First-principles data

orthorhombic Au5 Ca6 Pt1 (#65) by r²SCAN → avg. Bader vol. (Ca) 13.5 Å3, avg. Bader vol. (Pt) 33.0 Å3, avg. Bader vol. (Au) 32.3 Å3
orthorhombic Ce2 O9 P2 (#64) by r²SCAN → avg. Bader vol. (Ce) 15.8 Å3, avg. Bader vol. (P) 2.9 Å3, avg. Bader vol. (O) 17.1 Å3